| Crystal | System | Method | Remark | Stable charge state q at EF = EV (amorphous InGaZnO4) [e] | Stable charge state with the Fermi level at the conduction band minimum of a-InGaZnO4 [e] |
|---|---|---|---|---|---|
| zinc on the aluminum site near the interface of a-Al2O3 on a-InGaZnO4 | 5-coordinated site (all O) in amorphous Al2O3, 5.0 Å away from interface 1 | hybrid DFT (HSE06) | one site in one model; shallow levels aren't counted | 1 | -1 |
| Ga on Si's site near the interface of amorphous SiO2 on amorphous InGaZnO4 (model 2) | 5.7 Å into the amorphous SiO2 from interface 1, at a site bonded to 4 O | HISS | one site in one model; shallow levels aren't counted | 0.00 | -1 |